First-principles data

substitutional antimony on an zirconium site in a-Ru50Zr50, site average; r2SCAN (remark: not checked against measurements; a learned potential made the glass; only 1 site gave a value; sites were chosen for an easy hop of the host's atom); binding energy to a neighbouring Zr vacancy (positive if they attract): 0.25 eV; barrier to hop into a neighbouring Zr vacancy: 0.25 eV
substitutional hafnium on an zirconium site in a-ZrB2, site average; r2SCAN (remark: not checked against measurements; a learned potential made the glass; sites were chosen for an easy hop of the host's atom); binding energy to a neighbouring Zr vacancy (positive if they attract): -0.02 eV; barrier to hop into a neighbouring Zr vacancy: 1.47 eV; activation energy of the vacancy hop relative to Zr's own (barrier difference less binding): 0.19 eV
Ag on Zr's site in amorphous Zr41Si11N48, mean over sites; RPBE on r²SCAN geometries (remark: not checked against measurements; a learned potential made the glass; some hops differ from the host atom's; some hops don't start from their lowest state; sites were chosen for an easy hop of the host's atom); binding energy to a neighbouring Zr vacancy (positive if they attract): -0.44 eV; activation energy of the vacancy hop relative to Zr's own (barrier difference less binding): -0.91 eV
Ta on Zr's site in amorphous ZrB2, mean over sites; r2SCAN (remark: not checked against measurements; a learned potential made the glass; some hops differ from the host atom's; sites were chosen for an easy hop of the host's atom); binding energy to a neighbouring Zr vacancy (positive if they attract): -0.08 eV; activation energy of the vacancy hop relative to Zr's own (barrier difference less binding): 0.97 eV
Bi on Zr's site in amorphous Zr41Si11N48, mean over sites; RPBE on r²SCAN geometries (remark: not checked against measurements; a learned potential made the glass; some hops differ from the host atom's; sites were chosen for an easy hop of the host's atom); binding energy to a neighbouring Zr vacancy (positive if they attract): -0.14 eV